DFT results

Calculations on gold at the gallium position (AuGa) in wurtzite GaN (charge -1, spin 1/2, about C3v symmetry, nucleus: Ga with 4 N at 1.88 to 1.96 Å, 3.21 Å from the atom with the most spin, mean of 6 alike) with r2SCAN on HSE06 geometries (remark: the isotropic part lacks core polarization; in a test radical the isotropic part was over 25% off the all-electron value) yield an A_iso(⁶⁹Ga) of -5.72 MHz and a ⁶⁹Ga anisotropic hyperfine parameter b (A∥ = a + 2b) of 0.36 MHz.